First-principles data

HSE06 on r²SCAN geometries gives an O atom (bonded to 1 In, 1 Ga and 2 Zn at 1.89 to 2.23 Å) in amorphous InGaZnO4 (cooled at 3 K/ps) (defect-free, quenched sample 1) (remark: such values missed their lab check; a learned potential made the glass) a ¹⁷O quadrupolar coupling constant C_Q of -2.15 MHz.

LAK on r²SCAN geometries gives an O atom (bonded to 1 Ga and 2 Zn; 2.42 Å from the defect) at interstitial H (charge -1; as H on metal; nearest metals In at 1.8 Å, Zn at 1.9 Å, Zn at 1.9 Å, Zn at 2.3 Å and Ga at 3.2 Å) in amorphous In-Ga-Zn-O (In:Ga:Zn = 2:1:1) (remark: such values missed their lab check; a learned potential made the glass; usually not the lowest form at this charge) a ¹⁷O quadrupolar coupling constant C_Q of 4.03 MHz.

r2SCAN gives an O atom (bonded to 2 In, 1 Ga and 1 Zn; 2.78 Å from the defect) at interstitial H (charge +1; as a hydroxyl; nearest metals Ga at 2.3 Å, Zn at 2.6 Å, Ga at 2.9 Å, In at 3.1 Å and Ga at 3.2 Å) in amorphous In-Ga-Zn-O (In:Ga:Zn = 2:2:1) (remark: such values missed their lab check; a learned potential made the glass; includes a lasting rearrangement of the glass) a ¹⁷O quadrupolar coupling constant C_Q of 3.47 MHz and an EFG asymmetry parameter η of 0.39.

HSE06 on r²SCAN geometries predicts that an O atom (bonded to 2 In and 2 Ga; 2.75 Å from the defect) at interstitial H (charge +1; as a hydroxyl; nearest metals Ga at 2.4 Å, In at 2.4 Å, Ga at 2.6 Å, Ga at 2.6 Å and In at 2.8 Å) in a-InGaO (In:Ga = 2:1) (remark: such values missed their lab check; a learned potential made the glass; includes a lasting rearrangement of the glass) has a ¹⁷O quadrupolar coupling constant C_Q of -2.16 MHz.

r2SCAN predicts that an O atom (bonded to 3 In and 1 Ga; 2.61 Å from the defect) at an O vacancy holding two H (charge 0; as two H on metals; the missing O was bonded to 2 In, 1 Ga and 1 Zn; nearest metals Ga at 2.0 Å, In at 2.4 Å, Zn at 2.4 Å, In at 2.5 Å and In at 3.2 Å) in amorphous In-Ga-Zn-O (In:Ga:Zn = 4:1:1) (remark: such values missed their lab check; a learned potential made the glass) has a ¹⁷O quadrupolar coupling constant C_Q of -1.32 MHz and an EFG asymmetry parameter η of 0.79.